Computed values

| Crystal | Space group | Case | Functional | Remark | Result |
|---|---|---|---|---|---|
| hydroxylated α-cristobalite SiO2(101) (single silanols, 4.9 OH/nm²) | - | O atom (in C12H14O3Y; bonded to O and C; one of 2 alike) of the adsorbed product of the step O-Y(MeCp)2* + O3 → O-Y(MeCp)(MeCpO3)* (earlier: Y(MeCp)3 binds at O-H and loses MeCp as MeCpH), surface concentration Γ = 0.61 nm⁻² | r2SCAN ΔSCF on r2SCAN+rVV10 geometries | its lab check passed, but had no case like this; the product may have lower forms; less sure, as electrons probably drifted into a level that the hole pulls down | binding energy E_b of the oxygen 1s level with respect to the vacuum level of the surface without adsorbates (calibrated to one measured line) 538.70 eV; O 1s relative binding energy (substrate line set to zero) 0.73 eV; final-state relaxation term in BE(O 1s) − BE(substrate O 1s) -0.70 eV |
| diamond (space group Fd-3m) doped with 0.781 at.% substitutional tin on carbon sites (1.4×10²¹ atoms/cm³) | - | periodic neutral impurities, r2SCAN lattice of the undoped host, spin-orbit coupling neglected | LAK on r2SCAN geometries | not checked against measurements | theoretical intrinsic band gap of the host material 4.749 eV; theoretical bandgap from the top of the filled bands to the bottom of the empty bands in the doped cell, on the sampled k-mesh 4.253 eV |
| amorphous InGaZnO4 (cooled at 3 K/ps) | - | In atom (bonded to 5 O; 3.16 Å from the defect) at an O vacancy (charge +2; the missing O was bonded to 1 In and 1 Ga; nearest metals In at 2.3 Å, Zn at 2.9 Å, Ga at 3.1 Å, In at 3.2 Å and In at 3.3 Å) | r2SCAN meta-GGA | such values missed their lab check, which had only other elements; a learned potential made the glass; includes a lasting rearrangement of the glass | ¹¹⁵In nuclear quadrupole coupling constant (C_Q) 235 MHz; quadrupolar asymmetry 0.58 |
| wet-etch step in which aqueous F⁻ breaks the Si-Ge bond of the SiGe cluster model SiH2(GeH3)-GeH3 | - | associative attack at 1 molar etchant, with 2 more water molecules included explicitly | PBE0-D3(BJ)/SMD//B3LYP-D4 | this method missed its lab check; no saddle was found, so a constrained structure stands in for it; in ωB97M-V/SMD it lies below a neighboring minimum, so is no barrier from that side | relative free energy of TS2 at 25 °C (Si-Ge cleavage, separated reactants taken as zero) 63.6 kJ/mol |
| hydroxylated (0001) surface of hexagonal La2O3 with 10.0 OH groups per nm² | - | O atom (in C6H17HfN2O; bonded to H and Hf, and to La of the surface; accepting an H bond from O) of the adsorbed product of the step O-Hf(NEtMe)3* + H2O → O-Hf(NEtMe)2(OH)* + HNEtMe (earlier: Hf(NEtMe)4 binds at O-H and loses NEtMe as HNEtMe), surface concentration Γ = 0.83 nm⁻² | HSE06 ΔSCF on r2SCAN+rVV10 geometries | not checked against measurements; one of several forms of this termination; the surface is metastable, as it has a lower form; the product may have lower forms; a little less sure, as it converged slowly | O 1s core-level shift with respect to O bound to 2 H atoms in gaseous H2O -5.05 eV |
| freestanding (100)-oriented Hf0.5Zr0.5O2 thin film 6 cation layers thick, cut from the ferroelectric orthorhombic Pca2_1 phase | - | polar axis c, Hf and Zr in alternate planes, 1×2 cell, bare, doped with 1 Ta for Hf and 1 N for O per 51 Å² cell, dopants in the middle layers | r2SCAN on r2SCAN+rVV10 geometries | not checked against measurements; the doped film is only metastable; its sign can depend on which middle layer the dopants took | vacuum-level step of the doped film minus that of the undoped film (each as the originally higher-level face minus the other) -0.10 eV |
| indium gallium oxide (amorphous, 1 In per 2 Ga) | - | In atom (bonded to 5 O; 3.90 Å from the defect) at an O vacancy (charge 0; the missing O was bonded to 2 In and 1 Ga; nearest metals Ga at 1.4 Å, In at 2.1 Å, In at 2.5 Å, Ga at 2.9 Å and Ga at 3.3 Å) | r2SCAN meta-GGA | such values missed their lab check, which had only other elements; a learned potential made the glass; the sign means little, as η is near 1 | ¹¹⁵In nuclear quadrupole coupling constant (C_Q) -178 MHz; quadrupolar asymmetry 0.98 |
| reaction Ru(dmpd)2* → Ru(CH3C(CH)CHC(CH2)CH3)(dmpd)* + H* on Ru(10-15) precovered with 5.9 O per nm² | - | 1.69 nm² cell, dmpd: 2,4-dimethylpentadienyl | RPBE//rev-vdW-DF2 | the layer rearranges into a higher form than its reference, and a lower one may exist; the search may have missed a lower arrangement of the layer; it binds differently on the clean surface | transition-state energy relative to that on the clean surface, both referenced to the gas phase 2.96 eV |
| dissociation of adsorbed N2 into 2 adsorbed N atoms on Si/Ti-terminated Ti5Si3(0001) | - | - | optB88-vdW//rev-vdW-DF2 | not checked against measurements; the program warned about an electronic state; an adsorbed atom has sunk below the surface | ΔE_r (each adsorbed species calculated separately) -6.31 eV |
| 3C-SiC (F-43m) with Pb on 1.56% of the C sites (7.6×10²⁰ cm⁻³) | - | periodic array of neutral dopants, at the undoped r2SCAN lattice, no spin-orbit coupling | TASK on r2SCAN geometries | the same calculation in HSE06 missed its lab check; other states lie between the host-like edges | theoretical change in E_g with doping (host-like valence edge to host-like conduction edge) 0.097 eV |
| BN | F-43m | Ni on B's site, net spin 3 μB at charge 0 and 2 μB at charge -1 | HISS | such values missed their lab check | reorganisation energy λ for q = 0, starting at the q = -1 equilibrium geometry 0.49 eV; Huang–Rhys factor for lattice relaxation after the charge-state change -1 → 0, evaluated in charge state 0 5.3; effective phonon energy ħΩ in charge state 0, along the 0/-1 configuration coordinate 77 meV; reorganisation energy λ for q = -1, starting at the q = 0 equilibrium geometry 0.50 eV; Huang–Rhys factor for lattice relaxation after the charge-state change 0 → -1, evaluated in charge state -1 5.4; effective phonon energy ħΩ in charge state -1, along the 0/-1 configuration coordinate 80 meV |
| Si₂Ge≡Ge• centre near the SiO2/relaxed Si0.5Ge0.5(001) interface | - | 0.5 Å into the Si0.5Ge0.5 from interface 2, total charge 0, reaction: Ge• + H2 → Ge-H + H | HSE06 hybrid DFT | one path at one site in one model; this method missed its lab check | asymptotic reaction energy (separated reactants to separated products) 1.24 eV |
| Ta_n (n = 5) on bare rutile-phase TiO2(110) | - | unreacted adsorbed state | DFT (PBEsol) | the same calculation in r2SCAN+rVV10 missed its lab check; rests on an intact structure that is metastable against reacting with the surface; depends on the slab's thickness | E(heaped or upright) − E(flat-lying) -1.48 eV |
| cubic yttrium oxide | - | complex formed by F at the O position and Al at the Y position, most stable configuration of each charge state | r2SCAN meta-GGA | its two charges lie on unlike sites or axes; not checked against measurements | acceptor level (0/−) above E_v 4.45 eV; pressure coefficient of the (0/-1) transition level relative to the valence band maximum 76 meV/GPa; d[E_C − ε(0/-1)]/dP -48 meV/GPa |
| HfZrO4 | Pc | N on O's site next to Ti on Hf's site, polar orthorhombic phase, Hf and Zr in alternate (001) planes, charge 0, spin 1/2, on the O site with 2 Hf and 1 Zr at a mean 2.11 Å, about C1 symmetry, nucleus: Zr with 6 O at 2.02 to 2.27 Å and 1 N at 2.29 Å, 2.29 Å from the atom with the most spin | HSE06 hybrid DFT | hardly checked against measurements for such a metal; this charge is never the stable one; the isotropic part lacks core polarization | axial hyperfine parameter b of ⁹¹Zr (defined by A∥ = a + 2b) -0.57 MHz |
| amorphous In-Ga-Zn oxide (In:Ga:Zn = 2:1:2) | - | In atom (bonded to 5 O at 2.08 to 2.30 Å), defect-free, quenched sample 5 | LAK on r2SCAN geometries | such values missed their lab check, which had only other elements; a learned potential made the glass | ¹¹⁵In nuclear quadrupole coupling constant (C_Q) 238 MHz |